Computed values

Na5Bi(P2O7)2 (P-1)
functional: r2SCAN shifted to the HSE06 gap
photon energy hν at the 1 per micron onset of direct absorption: 6.16 eV
calculated E_onset − Eg: 0.12 eV
photon energy hν at the 10 per micron onset of direct absorption: 6.49 eV
α_dir(589 nm): 0.00 per μm
photovoltaic efficiency limit of a 0.5 μm film from direct optical transitions: 0.0 %

CrSn2F6 (P-1)
functional: r2SCAN+U+rVV10 shifted to the HSE06 gap
photon energy hν at the 1 per micron onset of direct absorption: 3.35 eV
calculated E_onset − Eg: 0.24 eV
photon energy hν at the 10 per micron onset of direct absorption: 5.28 eV
α_dir(589 nm): 0.00 per μm
photovoltaic efficiency limit of a 0.5 μm film from direct optical transitions: 1.9 %

RbAtBr4 (C2/c)
functional: r2SCAN+rVV10 shifted to the HSE06 gap
photon energy hν at the 1 per micron onset of direct absorption: 3.07 eV
calculated E_onset − Eg: 0.26 eV
photon energy hν at the 10 per micron onset of direct absorption: 3.54 eV
α_dir(589 nm): 0.00 per μm
photovoltaic efficiency limit of a 0.5 μm film from direct optical transitions: 3.8 %

Rb2SrPuO4 (P2/m)
functional: r2SCAN shifted to the HSE06 gap
photon energy hν at the 1 per micron onset of direct absorption: 3.47 eV
calculated E_onset − Eg: 0.13 eV
photon energy hν at the 10 per micron onset of direct absorption: 5.19 eV
α_dir(589 nm): 0.00 per μm
photovoltaic efficiency limit of a 0.5 μm film from direct optical transitions: 1.1 %

(NH4)(N3O4) (P21/c)
functional: r2SCAN+rVV10 shifted to the HSE06 gap
photon energy hν at the 1 per micron onset of direct absorption: 4.36 eV
calculated E_onset − Eg: 0.11 eV
photon energy hν at the 10 per micron onset of direct absorption: 4.43 eV
α_dir(589 nm): 0.00 per μm
photovoltaic efficiency limit of a 0.5 μm film from direct optical transitions: 0.0 %

C12H12N4O3 (P-1)
functional: r2SCAN+rVV10 shifted to the HSE06 gap
photon energy hν at the 1 per micron onset of direct absorption: 3.00 eV
calculated E_onset − Eg: 0.15 eV
photon energy hν at the 10 per micron onset of direct absorption: 3.28 eV
α_dir(589 nm): 0.00 per μm
photovoltaic efficiency limit of a 0.5 μm film from direct optical transitions: 4.4 %

lanarkite-type dilead molybdate
functional: r2SCAN shifted to the HSE06 gap
photon energy hν at the 1 per micron onset of direct absorption: 4.11 eV
calculated E_onset − Eg: 0.33 eV
photon energy hν at the 10 per micron onset of direct absorption: 4.44 eV
α_dir(589 nm): 0.00 per μm
photovoltaic efficiency limit of a 0.5 μm film from direct optical transitions: 0.0 %

CaZrSiO5 (C2/c)
functional: r2SCAN shifted to the HSE06 gap
photon energy hν at the 1 per micron onset of direct absorption: 6.48 eV
calculated E_onset − Eg: 0.22 eV
photon energy hν at the 10 per micron onset of direct absorption: 6.81 eV
α_dir(589 nm): 0.00 per μm
photovoltaic efficiency limit of a 0.5 μm film from direct optical transitions: 0.0 %

Cs2RbKI4 (P2/m)
functional: r2SCAN+rVV10 shifted to the HSE06 gap
photon energy hν at the 1 per micron onset of direct absorption: 4.95 eV
calculated E_onset − Eg: 0.02 eV
photon energy hν at the 10 per micron onset of direct absorption: 5.54 eV
α_dir(589 nm): 0.00 per μm
photovoltaic efficiency limit of a 0.5 μm film from direct optical transitions: 0.0 %

BaH2P2O6·2H2O (C2221)
functional: r2SCAN shifted to the HSE06 gap
photon energy hν at the 1 per micron onset of direct absorption: 7.40 eV
calculated E_onset − Eg: 0.37 eV
photon energy hν at the 10 per micron onset of direct absorption: 7.53 eV
α_dir(589 nm): 0.00 per μm
photovoltaic efficiency limit of a 0.5 μm film from direct optical transitions: 0.0 %

Pb3MgBr8 (R-3m)
functional: r2SCAN+rVV10 shifted to the HSE06 gap
photon energy hν at the 1 per micron onset of direct absorption: 3.89 eV
calculated E_onset − Eg: 0.22 eV
photon energy hν at the 10 per micron onset of direct absorption: 4.51 eV
α_dir(589 nm): 0.00 per μm
photovoltaic efficiency limit of a 0.5 μm film from direct optical transitions: 0.3 %

C14H10CoN8O2 (C2/m)
functional: r2SCAN+rVV10 shifted to the HSE06 gap
photon energy hν at the 1 per micron onset of direct absorption: 4.57 eV
calculated E_onset − Eg: 0.72 eV
photon energy hν at the 10 per micron onset of direct absorption: 4.63 eV
α_dir(589 nm): 0.00 per μm
photovoltaic efficiency limit of a 0.5 μm film from direct optical transitions: 0.0 %

Li6TlNbO6 (R-3m)
functional: r2SCAN shifted to the HSE06 gap with spin–orbit coupling
photon energy hν at the 1 per micron onset of direct absorption: 4.46 eV
calculated E_onset − Eg: 0.15 eV
photon energy hν at the 10 per micron onset of direct absorption: 4.61 eV
α_dir(589 nm): 0.00 per μm
photovoltaic efficiency limit of a 0.5 μm film from direct optical transitions: 0.0 %

C7H17NO7S (P-1)
functional: r2SCAN+rVV10 shifted to the HSE06 gap
photon energy hν at the 1 per micron onset of direct absorption: 7.79 eV
calculated E_onset − Eg: 0.57 eV
photon energy hν at the 10 per micron onset of direct absorption: 8.77 eV
α_dir(589 nm): 0.00 per μm
photovoltaic efficiency limit of a 0.5 μm film from direct optical transitions: 0.0 %

KErMgCl6 (P-31c)
functional: r2SCAN+rVV10 shifted to the HSE06 gap
remark: 4f levels left out
photon energy hν at the 1 per micron onset of direct absorption: 6.97 eV
calculated E_onset − Eg: 0.07 eV
photon energy hν at the 10 per micron onset of direct absorption: 7.06 eV
α_dir(589 nm): 0.00 per μm
photovoltaic efficiency limit of a 0.5 μm film from direct optical transitions: 0.0 %

K2TiTeO6 (R3)
functional: r2SCAN shifted to the HSE06 gap
photon energy hν at the 1 per micron onset of direct absorption: 4.32 eV
calculated E_onset − Eg: 0.19 eV
photon energy hν at the 10 per micron onset of direct absorption: 5.06 eV
α_dir(589 nm): 0.00 per μm
photovoltaic efficiency limit of a 0.5 μm film from direct optical transitions: 0.0 %

Rb2SnH4 (P21/m)
functional: r2SCAN shifted to the HSE06 gap
photon energy hν at the 1 per micron onset of direct absorption: 2.81 eV
calculated E_onset − Eg: 0.02 eV
photon energy hν at the 10 per micron onset of direct absorption: 3.14 eV
α_dir(589 nm): 0.00 per μm
photovoltaic efficiency limit of a 0.5 μm film from direct optical transitions: 6.8 %

NaPbCl3 (Cmcm)
functional: r2SCAN+rVV10 shifted to the HSE06 gap
photon energy hν at the 1 per micron onset of direct absorption: 4.62 eV
calculated E_onset − Eg: 0.38 eV
photon energy hν at the 10 per micron onset of direct absorption: 4.85 eV
α_dir(589 nm): 0.00 per μm
photovoltaic efficiency limit of a 0.5 μm film from direct optical transitions: 0.0 %

C7H15B10N (P-1)
functional: r2SCAN+rVV10 shifted to the HSE06 gap
photon energy hν at the 1 per micron onset of direct absorption: 5.35 eV
calculated E_onset − Eg: 0.06 eV
photon energy hν at the 10 per micron onset of direct absorption: 5.77 eV
α_dir(589 nm): 0.00 per μm
photovoltaic efficiency limit of a 0.5 μm film from direct optical transitions: 0.0 %

NdBr2F (R3m)
functional: r2SCAN+rVV10 shifted to the HSE06 gap
remark: 4f levels left out
photon energy hν at the 1 per micron onset of direct absorption: 5.12 eV
calculated E_onset − Eg: 0.36 eV
photon energy hν at the 10 per micron onset of direct absorption: 6.11 eV
α_dir(589 nm): 0.00 per μm
photovoltaic efficiency limit of a 0.5 μm film from direct optical transitions: 0.0 %

Na3UF7 (Cm)
functional: r2SCAN+U shifted to the HSE06 gap
photon energy hν at the 1 per micron onset of direct absorption: 4.84 eV
calculated E_onset − Eg: 1.26 eV
photon energy hν at the 10 per micron onset of direct absorption: 7.06 eV
α_dir(589 nm): 0.00 per μm
photovoltaic efficiency limit of a 0.5 μm film from direct optical transitions: 0.1 %

zirconium tetrafluoride (ZrF4) (P-1)
functional: r2SCAN shifted to the HSE06 gap
photon energy hν at the 1 per micron onset of direct absorption: 8.12 eV
calculated E_onset − Eg: 0.37 eV
photon energy hν at the 10 per micron onset of direct absorption: 8.60 eV
α_dir(589 nm): 0.00 per μm
photovoltaic efficiency limit of a 0.5 μm film from direct optical transitions: 0.0 %

CsRb(NO3)2 (C2/c)
functional: r2SCAN shifted to the HSE06 gap
photon energy hν at the 1 per micron onset of direct absorption: 6.54 eV
calculated E_onset − Eg: 1.35 eV
photon energy hν at the 10 per micron onset of direct absorption: 6.68 eV
α_dir(589 nm): 0.00 per μm
photovoltaic efficiency limit of a 0.5 μm film from direct optical transitions: 0.0 %

Bi(SO4)F (Pnma)
functional: r2SCAN shifted to the HSE06 gap with spin–orbit coupling
photon energy hν at the 1 per micron onset of direct absorption: 4.39 eV
calculated E_onset − Eg: 0.01 eV
photon energy hν at the 10 per micron onset of direct absorption: 4.58 eV
α_dir(589 nm): 0.00 per μm
photovoltaic efficiency limit of a 0.5 μm film from direct optical transitions: 0.0 %

K3Ac2BiO6 (C2/m)
functional: r2SCAN shifted to the HSE06 gap with spin–orbit coupling
photon energy hν at the 1 per micron onset of direct absorption: 4.06 eV
calculated E_onset − Eg: 0.05 eV
photon energy hν at the 10 per micron onset of direct absorption: 4.06 eV
α_dir(589 nm): 0.00 per μm
photovoltaic efficiency limit of a 0.5 μm film from direct optical transitions: 0.0 %

Na2NbOF5 (Cm)
functional: r2SCAN shifted to the HSE06 gap
photon energy hν at the 1 per micron onset of direct absorption: 6.37 eV
calculated E_onset − Eg: 0.06 eV
photon energy hν at the 10 per micron onset of direct absorption: 7.40 eV
α_dir(589 nm): 0.00 per μm
photovoltaic efficiency limit of a 0.5 μm film from direct optical transitions: 0.0 %

MgSb2H2F14 (Pnma)
functional: r2SCAN shifted to the HSE06 gap
photon energy hν at the 1 per micron onset of direct absorption: 7.74 eV
calculated E_onset − Eg: 0.44 eV
photon energy hν at the 10 per micron onset of direct absorption: 8.27 eV
α_dir(589 nm): 0.00 per μm
photovoltaic efficiency limit of a 0.5 μm film from direct optical transitions: 0.0 %

Li2BeI4 (I-42m)
functional: r2SCAN shifted to the HSE06 gap with spin–orbit coupling
photon energy hν at the 1 per micron onset of direct absorption: 5.37 eV
calculated E_onset − Eg: 0.38 eV
photon energy hν at the 10 per micron onset of direct absorption: 5.74 eV
α_dir(589 nm): 0.00 per μm
photovoltaic efficiency limit of a 0.5 μm film from direct optical transitions: 0.0 %

FrFe(SeO4)2 (R-3)
functional: r2SCAN+U shifted to the HSE06 gap
photon energy hν at the 1 per micron onset of direct absorption: 4.05 eV
calculated E_onset − Eg: 0.05 eV
photon energy hν at the 10 per micron onset of direct absorption: 4.30 eV
α_dir(589 nm): 0.00 per μm
photovoltaic efficiency limit of a 0.5 μm film from direct optical transitions: 0.0 %

manganese carbonate (MnCO3) (P2/c)
functional: r2SCAN+U shifted to the HSE06 gap
photon energy hν at the 1 per micron onset of direct absorption: 5.39 eV
calculated E_onset − Eg: 0.12 eV
photon energy hν at the 10 per micron onset of direct absorption: 5.69 eV
α_dir(589 nm): 0.00 per μm
photovoltaic efficiency limit of a 0.5 μm film from direct optical transitions: 0.0 %

CsTlHgCl4 (P21/m)
functional: r2SCAN+rVV10 shifted to the HSE06 gap
photon energy hν at the 1 per micron onset of direct absorption: 4.02 eV
calculated E_onset − Eg: 0.16 eV
photon energy hν at the 10 per micron onset of direct absorption: 4.18 eV
α_dir(589 nm): 0.00 per μm
photovoltaic efficiency limit of a 0.5 μm film from direct optical transitions: 0.0 %

BaVO3Cl (Pnma)
functional: r2SCAN shifted to the HSE06 gap
photon energy hν at the 1 per micron onset of direct absorption: 3.79 eV
calculated E_onset − Eg: 0.16 eV
photon energy hν at the 10 per micron onset of direct absorption: 4.64 eV
α_dir(589 nm): 0.00 per μm
photovoltaic efficiency limit of a 0.5 μm film from direct optical transitions: 0.3 %